Computed values

melt-quenched amorphous InGaZnO$_4$ (quench rate 270 K/ps), O atom (bonded to 2 In, 1 Ga and 1 Zn; 2.55 Å from the defect) at an O vacancy holding one H (charge +1; as H on metal; the missing O was bonded to 2 In and 2 Ga; nearest metals Ga at 1.8 Å, In at 2.1 Å, Ga at 2.3 Å, In at 2.5 Å and In at 3.6 Å) | DFT-r2SCAN (remark: such values missed their lab check; a learned potential made the glass) | C_Q(¹⁷O): 4.03 MHz | quadrupolar asymmetry parameter η$_Q$: 0.56